Computed values

FeCo3Ga4 (space group No. 123) by MACE-MPA-0 (machine-learned potential) -> V/N 12 Å3/atom
GeAs2Te4 (space group No. 166), +1.2% biaxial strain parallel to (0001) by rVV10 -> V/N 30 Å3/atom
InB2P2Sb (space group No. 156) by PBEsol+D3(BJ) -> V/N 17 Å3/atom
VFeRhPt (space group No. 47), uniaxial strain ∥ [001]: +1% by PET-OMat-S (machine-learned potential) -> V/N 14 Å3/atom